{"formula": "BiTaSe4", "sg": "P-6m2, #187", "xc": "PET-OMAD-S (machine-learned potential)", "remark": "doubtful: it includes the strain energy of another functional's geometry", "heat of formation [eV atom⁻¹]": -0.34}